Calculated properties

- gas-phase RuF5 + GeH3 abstraction product complex before separation into RuF4 and GeH3F, quintet: ωB97X-D3(BJ) Ru-F bond length (bond that breaks during the reaction) 2.28 Å, MBO of the Ru–F bond that breaks in the reaction 0.22, Ge–F separation for the bond created by the reaction 1.81 Å, germanium-fluorine bond order from Mayer analysis for the bond that the reaction forms 0.68